Computed values

crystal & symmetry & system & theory & remark & result \\
\hline
(100)-oriented PtMg2Ba surface & Cmcm & terminated by PtMg2Ba over PtMg2Ba & r2SCAN & - & surface energy 0.78 J/m2 \\
Cu3PSe4 & Pmn21 & (010) surface, ending in Cu2Se2 over PSe & r2SCAN & - & outer atoms move out from slab middle (Cu) -0.70 Å; outer atoms move out from slab middle (Se) 0.06 Å \\
I-copper tungsten sulfide & - & F_S & r²SCAN+rVV10 with HSE06 band edges & - & transition level above valence band (+1/0) 1.30 eV; transition level below conduction band (+1/0) 1.03 eV; transition level above valence band (0/-1) 2.17 eV; transition level below conduction band (0/-1) 0.16 eV \\
PdGeTe4 & P2/m & - & r²SCAN+rVV10 & - & states at Fermi level with spin-orbit coupling 0.43 per eV per atom \\
LiTiO(PO4) & Pnma & (100) surface, ending in O over O, Ti, O2P and O, from the bulk band edges & r2SCAN & - & ionization energy 10.68 eV \\
GaLaSr2O5 & Fmmm & V_Sr, Wyckoff position 8f (0.25, 0.25, 0.25) & HSE06 & - & transition level above valence band (0/-1) 0.55 eV; transition level below conduction band (0/-1) 4.44 eV; transition level above valence band (-1/-2) 0.67 eV; transition level below conduction band (-1/-2) 4.32 eV \\
BaSiO3 & R-3m & interstitial Si & r²SCAN with HSE06 band edges & further charges may be stable & emission width at 300 K (electron capture at charge +4) 1.00 eV \\
lanthanum copper oxyselenide & P4/nmm & N_O & DD-RSH-CAM & - & transition level above valence band (0/-1) 0.04 eV; transition level below conduction band (0/-1) 3.26 eV \\
Cd3ZnS4 & P-43m & (110) surface, ending in S over 2 Cd, from the bulk band edges & r2SCAN & - & electron affinity 4.51 eV \\
yttrium oxynitrate & Aem2 & - & r²SCAN+rVV10 & - & layer thickness between outermost nuclei 8.76 Å; layer spacing in the crystal 9.51 Å; shortest contact between layers 2.86 Å \\
(20-1)-oriented yttrium oxysulfate surface & C2/c & terminated by 2 O over O, from the bulk band edges & r2SCAN & - & ionization energy 7.09 eV \\
H-type lanthanum disilicate & P-1 & C_O, crystallographic site 2i, (x, y, z) = (0.3, 0.9, 0.98) & HSE06 & further charges may be stable & zero phonon line (hole capture at charge -1) 3.50 eV; relaxation energy (hole capture at charge -1) 2.05 eV; mean phonon energy (hole capture at charge -1) 46 meV; lower bound on the Huang Rhys factor (hole capture at charge -1) 45.0; classical barrier to nonradiative capture (hole capture at charge -1) 0.26 eV; emission peak if radiative (hole capture at charge -1) 1.45 eV \\
3R-CaGe2 & R-3m & (10-14) surface, ending in Ge over Ca & r2SCAN & - & tensile surface stress averaged over directions 0.9 N/m \\
Bi12Ge0.333Sn0.667O20 & I23 & disordered solid solution & r2SCAN & - & volume 16.2 Å³/atom \\
pyrite-type ruthenium diselenide & - & F_Se & HSE06 & - & transition level above valence band (+1/0) 0.86 eV; transition level below conduction band (+1/0) 0.40 eV \\
monoclinic AlNbO4 & C2/m & neutral O vacancy, site 4i at 0.37 0 0.81, O-rich & r2SCAN & - & formation energy 6.15 eV \\